Calculated properties

ordered In0.5Ga0.5Se0.5Te0.5 (P-6m2, No. 187), arsenic dopant on a tellurium site (AsTe), 1 of 8 replaced by PET-OMat-S (machine-learned potential) (remark: doubtful: it includes the strain energy of another functional's geometry) → ΔE_sub 0.79 eV
NbZr3Hf2N6 (P2/m, No. 10), carbon dopant on a nitrogen site (CN) (next to 1 Hf, 1 Nb and 4 Zr), 1 of 12 replaced by SevenNet-l3i5 (machine-learned potential) → ΔE_sub 1.22 eV
ordered Ga0.25Al0.75P0.25As0.75 (R3m, No. 160), silicon dopant on a gallium site (SiGa), 1 of 4 replaced by PBE → ΔE_sub 1.41 eV
AlPt2Ti2P (R3m, No. 160), gold dopant on a platinum site (AuPt) (next to 1 Al, 3 P and 4 Ti), 1 of 8 replaced by PBEsol → ΔE_sub 2.25 eV